## monoclinic Cu3In2GaO6 (space group C2/m)
DFT-PBEsol results
Debye temperature from elastic constants: 379.9 K

## monoclinic Cs5HBr2F2 (space group C2/m)
SevenNet-l3i5 (machine-learned potential) results
Debye temperature from elastic constants: 130.4 K